Cu2ZnGeTe4 (space group C2) | DFT-PBEsol | volume 26.5 Å³ per atom
Y2Pt3PdAl2 (space group P3m1), -1.5% uniaxial strain along [0001] | vdW-DF2 | volume 20.2 Å³ per atom
ordered Sc<sub>0.25</sub>Al<sub>0.75</sub>N (space group R3m) | AK13 | electron effective mass 1.88 electron masses
Sn<sub>3</sub>Mg<sub>2</sub>O<sub>8</sub> (space group C2/m) | OFR2 | calculated band gap 2.54 eV
Sn<sub>4</sub>VTe<sub>10</sub> (space group P-3m1) | HSE06+D3(BJ) | volume 28.2 Å³ per atom
ordered In<sub>0.6</sub>Al<sub>0.4</sub>As (space group R3m) | DFT (r2SCAN) | onset of strong absorption (10 per μm) 2.273 eV | reflectance at 589 nm 33.86 % | refractive index at 589 nm 3.753 | extinction coefficient at 589 nm 0.326 | refractive index at 193 nm 1.283 | extinction coefficient at 193 nm 2.583
NbTaPdTe<sub>6</sub> (space group Cm) | rev-vdW-DF2 | density of states within about 0.2 eV of the Fermi level 0.285 states/eV per atom
Ag8CuSn3 (space group P3m1), at 2 GPa | HSE06+D3(BJ) | volume 17.9 Å³ per atom
Ba2MgSeO6 (space group Fm-3m), +2.4% biaxial strain in the (001) plane | DFT-PBEsol | onset of strong absorption (10 per μm) 5.343 eV | reflectance at 589 nm 14.67 % | refractive index at 589 nm 2.214 | extinction coefficient at 589 nm 0.219 | refractive index at 193 nm 2.462 | extinction coefficient at 193 nm 0.407
BiY (space group Pm-3m) | rMS-RPBEl (remark: doubtful) | mean Fermi velocity 3.588 10⁵ m/s
BiLi<sub>3</sub>S<sub>4</sub> (space group I4/mmm) | PET-MAD-S 1.6 (machine-learned potential) | lowest optical phonon at the zone centre (negative if imaginary) -45.66 cm⁻¹
Sn5Pb3Si2 (space group Imm2), -3% biaxial strain in the (010) plane | DFT (r2SCAN) | calculated band gap 0.00 eV
YSe (space group Fm-3m), keeping the YS lattice | DFT-PBEsol | elastic constant C44 15.50 GPa | Poisson's ratio (Hill average) 0.343
AlCu<sub>2</sub>Nb (space group P4/mmm) | HSE12s (remark: doubtful) | density of states within about 0.2 eV of the Fermi level 0.393 states/eV per atom | mean Fermi velocity 8.123 10⁵ m/s
NbZr<sub>2</sub>VO<sub>8</sub> (space group Cmm2) | PET-OMat-S (machine-learned potential) | lowest optical phonon at the zone centre (negative if imaginary) 51.33 cm⁻¹
Ga3Al2P3As2 (space group R3m) | PET-OMAD-S (machine-learned potential) | formation energy -0.41 eV per atom